Task: estimate the GGA-PBEsol result for HfTa2C (Cmmm) (Cmmm order with 67% unlike pairs).
Answer: cell volume per atom 15.7 Å^3/atom

Q: What does GGA-PBEsol give for rhombohedral BaCoNi3O8 (No. 166) (remark: without LO-TO splitting)?
A: The highest Γ-point phonon frequency is 608 cm^-1.

Q: What does GGA-PBEsol give for Cs2GeI4 (I4/mmm)?
A: The Voigt–Reuss–Hill shear modulus is 6.08 GPa, the Young's modulus (Voigt–Reuss–Hill average) is 15.99 GPa, the C11 is 35.99 GPa, the C12 is 4.80 GPa and the C13 is 5.58 GPa.

Q: What does BEEF-vdW give for trigonal Ag2BiIn5Ni2 (No. 156) (+3% biaxial strain in the (0001) plane, other dimensions held)?
A: The DOS within ~0.2 eV of E_F is 0.505 states/eV per atom.